Crystal, System, Functional, Remark, Result
Al₂O₃ on SiO₂ (both amorphous), Si atom (bonded to 3 O at 1.61 to 1.64 Å and 1 Si at 2.44 Å; 1.4 Å from the defect's centre; 4.3 Å into the amorphous SiO2 from the interface) at an O vacancy (charge 0; 4.8 Å into the amorphous SiO2 from the interface) in a stack, r2SCAN ΔSCF on HSE06 geometries, atoms' shifts narrowly missed their lab check; one small model of the interface; the frozen core made Si's shifts 12% too large in test molecules, Si 2p binding energy shift with respect to the same atom without the defect -0.66 eV
wet-etch step in which H₃PO₄ in water breaks the Ge-O bond of the GeO₂ cluster model GeCl(OH)₂-OGeH₃, "associative attack at 1 molar etchant, with 3 more water molecules included explicitly", r2SCAN-D4/SMD//B3LYP-D4, this method missed its lab check, "free-energy difference at 25 °C (first intermediate, an adduct, minus separated reactants) -5.4 kJ mol⁻¹"
product complex of the gas-phase protolysis W((CH3)3CN)2(N(CH3)2)2 + HI → W((CH3)3CN)2(N(CH3)2)I + HN(CH3)2, multiplicity: singlet, ωB97X-D3(BJ), -, interatomic distance R(W-N) for the bond cleaved during the reaction 2.32 Å; Mayer bond index of the W-N bond that the reaction cleaves 0.41; interatomic distance R(H-I) for the bond cleaved during the reaction 2.74 Å; Mayer bond index of the H-I bond that the reaction cleaves 0.03; W–I distance (bond formed in the reaction) 2.79 Å; bond order (Mayer) of the W–I bond formed on going from reactants to products 0.79
clean rutile GeO₂ (110) surface, "ordered monolayer of the amine C18H39N (R-NH2 → RNH2*, R = octadecyl)", optB88-vdW on rev-vdW-DF2 geometries, "not checked against measurements; sensitive to the slab's thickness; a small difference, which magnifies errors", ΔE_rxn per additional molecule for a coverage change from 2.80 to 3.74 nm⁻² (exothermic if negative) -2.7 eV